Within r²SCAN+rVV10, lead(II) zirconate (PbZrO3) (No. 148) is found to have a Pb RMS displacement per axis at 298 K of 0.101 Å, a Zr RMS displacement per axis at 298 K of 0.094 Å and an O RMS displacement per axis at 298 K of 0.114 Å.
RhSnS (No. 14) was studied in r²SCAN, where its Rh RMS displacement per axis at 298 K equals 0.060 Å, its Sn RMS displacement per axis at 298 K equals 0.070 Å and its S RMS displacement per axis at 298 K equals 0.070 Å.